{"formula": "amorphous InGaZnO_x (In/Ga/Zn molar ratio 2/3/1)", "case": "O atom (bonded to 2 In and 1 Ga; 3.36 Å from the defect) at an O vacancy (charge 0; the missing O was bonded to 2 In and 2 Ga; nearest metals Ga at 1.6 Å, In at 2.0 Å, In at 2.2 Å, Ga at 2.2 Å and Zn at 3.5 Å)", "xc": "r2SCAN", "remark": "not checked against measurements; a learned potential made the glass; with the core hole its sign may differ", "initial-state O 1s core-level shift (CLS) from the mean O binding energy in the defect-free film [eV]": -0.02, "initial-state O 1s core-level binding energy shift relative to the same atom in the defect-free structure [eV]": -0.02}